First-principles data

Crystal & Case & Theory & Remark & Result \\
\hline
gaseous SiHCl2I & name: dichloroiodosilane & B2GP-PLYP-D3(BJ)//ωB97X-D3(BJ) & - & vertical ionization energy 10.05 eV; adiabatic ionization energy 9.70 eV \\
gaseous Hf(tBu)(OMe)3 & name: (tert-butyl)trimethoxohafnium & PBE0-D3(BJ)//ωB97X-D3(BJ) & not checked against measurements & vertical ionization energy 7.65 eV; adiabatic ionization energy 6.83 eV \\
gaseous In(EtCp)Me & name: (ethylcyclopentadienyl)(methyl)indium & PBE0-D3(BJ)//ωB97X-D3(BJ) & not checked against measurements & vertical ionization energy 6.31 eV; adiabatic ionization energy 5.68 eV; vertical electron affinity 0.99 eV; adiabatic electron affinity (the anion is rearranged) 1.72 eV; anion vertical detachment energy (the anion is rearranged) 2.32 eV \\
gaseous SiH2Cl2 & name: dichlorosilane (DCS) & CCSD(T)//ωB97X-D3(BJ) & - & vertical ionization energy 11.80 eV; adiabatic ionization energy 11.36 eV; adiabatic electron affinity 0.22 eV \\
gaseous IrOBr & name: bromooxoiridium & B2GP-PLYP-D3(BJ)//ωB97X-D3(BJ) & not checked against measurements & vertical ionization energy 9.76 eV; vertical electron affinity 2.23 eV \\
gaseous SiCl(NHMe) & name: chloro(methylamido)silicon & CCSD(T)//ωB97X-D3(BJ) & not checked against measurements & vertical ionization energy 9.36 eV; adiabatic ionization energy 8.78 eV; adiabatic electron affinity 0.16 eV; anion vertical detachment energy 1.12 eV \\
gaseous SiF(OH)2 & name: fluorodihydroxosilicon & B2GP-PLYP-D3(BJ)//ωB97X-D3(BJ) & not checked against measurements & vertical ionization energy 8.95 eV; adiabatic ionization energy 7.40 eV; vertical electron affinity 0.86 eV; adiabatic electron affinity 1.56 eV; anion vertical detachment energy 2.54 eV \\
gaseous IrH(CO)2 & name: dicarbonylhydridoiridium & CCSD(T)//ωB97X-D3(BJ) & not checked against measurements & vertical ionization energy 8.60 eV; adiabatic ionization energy 8.19 eV; vertical electron affinity 1.25 eV; adiabatic electron affinity 1.68 eV; anion vertical detachment energy 2.18 eV \\
gaseous TiClI & name: chloroiodotitanium & PBE0-D3(BJ)//ωB97X-D3(BJ) & - & vertical ionization energy 8.20 eV \\
gaseous RhF(CO)2 & name: dicarbonylfluororhodium & B2GP-PLYP-D3(BJ)//ωB97X-D3(BJ) & not checked against measurements & vertical ionization energy 9.89 eV; adiabatic ionization energy 9.73 eV; vertical electron affinity 1.73 eV; adiabatic electron affinity 2.24 eV; anion vertical detachment energy 2.77 eV \\
gaseous ScCl2I & name: dichloroiodoscandium & B2GP-PLYP-D3(BJ)//ωB97X-D3(BJ) & not checked against measurements & vertical ionization energy 9.99 eV; adiabatic ionization energy 9.69 eV; adiabatic electron affinity 1.92 eV \\
gaseous Rh(EtCp)(cod) & name: (1,5-cyclooctadiene)(ethylcyclopentadienyl)rhodium & r2SCAN-D4//ωB97X-D3(BJ) & not checked against measurements & vertical ionization energy 6.70 eV; adiabatic ionization energy 6.35 eV \\
gaseous PH2I & name: iodophosphine & B2GP-PLYP-D3(BJ)//ωB97X-D3(BJ) & - & vertical ionization energy 9.27 eV \\
gaseous SiH3O & name: siloxy radical & B2GP-PLYP-D3(BJ)//ωB97X-D3(BJ) & not checked against measurements & vertical ionization energy 11.51 eV; adiabatic ionization energy (the cation is rearranged) 6.11 eV; vertical electron affinity 2.73 eV; anion vertical detachment energy 3.66 eV \\
gaseous GeH3Cl & name: chlorogermane & PBE0-D3(BJ)//ωB97X-D3(BJ) & - & vertical ionization energy 11.11 eV \\
gaseous Si(OH)(OEt) & name: ethoxo(hydroxo)silicon & B2GP-PLYP-D3(BJ)//ωB97X-D3(BJ) & not checked against measurements & vertical ionization energy 9.20 eV; adiabatic ionization energy 8.55 eV \\
gaseous MoF2(NH2) & name: amidodifluoromolybdenum & CCSD(T)//ωB97X-D3(BJ) & not checked against measurements & vertical ionization energy 8.85 eV; adiabatic ionization energy 8.41 eV; vertical electron affinity 0.76 eV \\
gaseous SnH(NH2)2 & name: diamidohydridotin & r2SCAN-D4//ωB97X-D3(BJ) & not checked against measurements & vertical ionization energy 7.43 eV; adiabatic ionization energy 6.78 eV; vertical electron affinity 0.96 eV; adiabatic electron affinity 1.73 eV; anion vertical detachment energy 2.47 eV \\
gaseous AlBr3(NCMe) & name: (acetonitrile)tribromoaluminium & CCSD(T)//ωB97X-D3(BJ) & not checked against measurements & vertical ionization energy 9.84 eV; adiabatic ionization energy 9.26 eV; vertical electron affinity 0.32 eV; adiabatic electron affinity 1.30 eV; anion vertical detachment energy 2.80 eV \\
gaseous TiCp2Cl2 & name: dichlorobis(cyclopentadienyl)titanium & B2GP-PLYP-D3(BJ)//ωB97X-D3(BJ) & not checked against measurements & vertical ionization energy 8.37 eV; adiabatic ionization energy 8.18 eV; vertical electron affinity 1.01 eV; adiabatic electron affinity 1.44 eV; anion vertical detachment energy 1.58 eV \\
gaseous SiH2(OtBu) & name: (tert-butoxo)dihydridosilicon & r2SCAN-D4//ωB97X-D3(BJ) & not checked against measurements & vertical ionization energy 7.77 eV; adiabatic ionization energy 6.78 eV; vertical electron affinity 0.35 eV; adiabatic electron affinity 1.08 eV; anion vertical detachment energy 1.75 eV \\
gaseous Ir(dmae) & name: (2-dimethylaminoethoxo)iridium & B2GP-PLYP-D3(BJ)//ωB97X-D3(BJ) & not checked against measurements & vertical ionization energy 6.29 eV; adiabatic ionization energy 6.12 eV; vertical electron affinity 0.14 eV \\
gaseous MnBr(CO)5 & name: bromopentacarbonylmanganese & PBE0-D3(BJ)//ωB97X-D3(BJ) & not checked against measurements; the double hybrid and the other functionals disagree & vertical ionization energy 8.65 eV; vertical electron affinity 0.69 eV \\
gaseous Te(NH2)(NEtMe) & name: amido(ethylmethylamido)tellurium & r2SCAN-D4//ωB97X-D3(BJ) & not checked against measurements & vertical ionization energy 7.80 eV; adiabatic electron affinity 0.59 eV; anion vertical detachment energy 1.57 eV \\